## HfTaONSe2 (P21, No. 4)
G0W0 with spin-orbit coupling results
calculated E_g: 2.24 eV